DFT results

Q: What does r2SCAN+rVV10 give for Bi₂₄RuTe₂₃Se₂₄ (space group Cm, monoclinic) (remark: the magnetic order is undecided)?
A: The site magnetic moment (max.) is 0.65 μ_B, the μ_0M_s is 0.01 T, the spin polarization ratio at the Fermi energy (absolute value) is 3 % and the energy change from FM to the most stable non-FM ordering is 1 meV per magnetic atom.

Q: What does r2SCAN+rVV10 give for Y₆PdTe₂ (space group Pnma, orthorhombic) (remark: the magnetic order is undecided)?
A: The site magnetic moment (max.) is 0.09 μ_B, the μ_0M_s is 0.01 T and the spin polarization ratio at the Fermi energy (absolute value) is 6 %.